CdTe was studied in AMSET without the carriers' screening of phonons (r2SCAN's bands fitted to HSE06's, with spin-orbit coupling), where its polar optical phonon scattering rate of electrons in the pure crystal at 900 K equals 92.1 per ps.

chalcopyrite CuAlTe$_2$ (temperature: 900, bands: hse06, carriers: electrons, doping: 19) was studied in AMSET without the carriers' screening of phonons (r2SCAN's bands fitted to HSE06's, with spin-orbit coupling), where its polar optical phonon scattering rate of electrons in the pure crystal at 900 K equals 72.1 per ps and its n-type Seebeck coefficient S (10¹⁹ cm⁻³, 900 K, AMSET) equals -491 uV/K.

Within AMSET without the carriers' screening of phonons (r2SCAN's bands fitted to HSE06's, with spin-orbit coupling), Ga4SnSb2Te in I-42m is found to have a polar optical phonon scattering rate of electrons in the pure crystal at 900 K of 14.2 per ps and a polar optical phonon (POP) fraction of intrinsic electron scattering at 900 K of 68 %.

Within AMSET without the carriers' screening of phonons (r2SCAN's bands fitted to HSE06's, with spin-orbit coupling), chalcopyrite AgInSe$_2$ (temperature: 900, bands: hse06, carriers: electrons, doping: 19) is found to have a polar optical phonon scattering rate of electrons in the pure crystal at 900 K of 74.2 per ps and an n-type Seebeck coefficient S (10¹⁹ cm⁻³, 900 K, AMSET) of -174 uV/K.

Within r²SCAN, ZnAlSbTe in R3m (temperature: 900, carriers: electrons, doping: 19) is found to have a polar optical phonon scattering rate of electrons in the pure crystal at 900 K of 59.7 per ps, an electron deformation potential of 4.3 eV, a high-frequency dielectric constant ε$_∞$ used in the AMSET calculation of 9.1, a low-frequency dielectric constant used as input to AMSET of 11.2, an effective polar phonon energy of 28 meV and a P-wave modulus M as provided to AMSET of 90 GPa.